DFT results

diamond cubic Si (space group Fd-3m), Co on Si's site, charge 0, spin 1/2, about C3v symmetry, nucleus: Co with 4 Si at 2.31 to 2.33 Å, part of the defect and with the most spin by r2SCAN on HSE06 geometries (remark: not fully relaxed; may be spin-contaminated) → net spin within the atom's Voronoi cell 1.119 electrons